crystal	case	theory	remark	result
a-Si3N4 surface bearing 4.3 NH2 groups and 4.3 NH groups per nm²	tris(acetylacetonato)ruthenium adsorbed, in-plane cell area 2.33 nm², pressure of the gas 10 Pa	transition-state theory on HSE06-D3(BJ)//r2SCAN+rVV10	not checked against measurements; one patch of a glass that a learned potential made; the slab has a lower form	log10(θ) at adsorption-desorption equilibrium for the intact molecule, 250 °C, reactions ignored -4.6
H-terminated Si(100)-(2×1), one H per surface dimer atom	inhibitor layer of ethanol (bound by EtOH → C2H5O* + H*, opening a bond of the surface), 1.18 nm² supercell	rev-vdW-DF2//r2SCAN+rVV10	r2SCAN+rVV10 missed its lab check on layers' densities and losses; this layer may not form	reaction energy per molecule for raising the grafting density from 0 to 0.8 nm⁻² -0.90 eV; reaction energy per molecule for raising the grafting density from 0.8 to 1.7 nm⁻² -1.01 eV; reaction energy per molecule for raising the grafting density from 1.7 to 2.5 nm⁻² -0.47 eV; reaction energy per molecule for raising the grafting density from 2.5 to 3.4 nm⁻² -0.49 eV
amorphous In-Ga-Zn-O (In:Ga:Zn = 1:3:6)	O atom (bonded to 2 Ga and 2 Zn at 1.85 to 2.16 Å), non-defective cell, melt-quench realization 4	LAK on r2SCAN geometries	such values missed their lab check; a learned potential made the glass; the sign means little, as η is near 1	¹⁷O quadrupolar coupling constant C_Q -3.37 MHz
the gas-phase dissociative ionization e⁻ + GaMe2(OiPr) → GaMe(OiPr) + CH3⁺ + 2 e⁻	-	B2GP-PLYP-D3(BJ)//ωB97X-D3(BJ)	not checked against measurements	0 K thermochemical limit for the reaction 12.92 eV
reaction RuCp2* + O* → Ru(Cp)* + cyclo[CH(O)CHCHCHCH]* on Ru(10-11)	-	rev-vdW-DF2	this method puts whole depositions too far uphill	ΔE of reaction with adsorbates at infinite separation -1.79 eV
tetragonal P42/nmc HfO2 with Ti substituting 6.25% of the cations	epitaxially strained to the (111) plane of the polar phase at +2% biaxial strain, in its own lowest-energy orientation, single Hf30Ti2O64 SQS	r2SCAN+rVV10	this method missed its lab check; the tetragonal cell is distorted, and is tetragonal only on average	energy relative to the polar orthorhombic Pca2_1 film 35.7 meV per formula unit
planar-constrained hexagonal h-GaN with 4.17% of the cations replaced by Sb	zero pressure, one Ga46Sb2N48 SQS	r²SCAN	not checked against measurements	relative energy (wurtzite phase = 0) 487.4 meV per formula unit
low-density amorphous structure of InGaZnO4 at 5.24 grams per cubic centimetre	Zn atom (bonded to 4 O; 3.21 Å from the defect) at interstitial H (charge -1; as H on metal; nearest metals Ga at 1.6 Å, Zn at 1.8 Å, Ga at 3.0 Å, Zn at 3.2 Å and Ga at 3.3 Å)	r²SCAN	not checked against measurements; a learned potential made the glass; usually not the lowest form at this charge; without the cell's charged background, about 0.2 eV higher per unit of positive charge; with the core hole its sign may differ	Zn 1s BE shift (initial state only) vs. mean Zn BE of the defect-free film -0.03 eV; ΔEB(Zn 1s, initial state) with respect to the same site in the defect-free cell 0.10 eV
NH3/m-HfO2(-111), hydroxylated (terminal OH: 2.3 nm⁻², bridging OH: 2.3 nm⁻², H2O: 2.3 nm⁻²)	0.76 intact molecules per nm²	r2SCAN+rVV10	not checked against measurements	electronic adsorption energy ΔE_ads, exothermic negative -1.20 eV
gaseous SF3Br	name: bromotrifluorosulfur	binary-encounter-Bethe (BEB) theory on Hartree-Fock orbitals with an ωB97M-V threshold	not checked against measurements	total electron impact ionisation cross-section at 12 eV 0.0505 Å²; total electron impact ionisation cross-section at 15 eV 0.721 Å²; total electron impact ionisation cross-section at 20 eV 2.09 Å²; total electron impact ionisation cross-section at 30 eV 4.77 Å²; total electron impact ionisation cross-section at 50 eV 7.56 Å²; total electron impact ionisation cross-section at 70 eV 8.56 Å²
OH-terminated anatase TiO2(001) (4.7 terminal OH nm⁻²)	reacted SiMe3(NMe2) (turned into C5H16NSi (with H from the slab, with no bond to the surface)), adsorbed at an areal density of 0.78/nm²	r2SCAN on r2SCAN+rVV10 geometries	the real surface's full reconstruction is left out; other products may be lower	ΔE_vac relative to the adsorbate-free surface -1.62 eV
polar orthorhombic (Pca21) Hf0.5Zr0.5O2 with Ce on 6.25% of the cation sites	mechanically free, single Hf15Zr15Ce2O64 SQS, monodomain, long axis as 1, polarization as 3, sign of P taken from the fluorite reference	PBEsol	not checked against measurements	elastic stiffness C11 365 GPa; elastic stiffness C22 380 GPa; elastic stiffness C33 369 GPa; elastic stiffness C23 130 GPa; elastic stiffness C13 117 GPa; elastic stiffness C12 149 GPa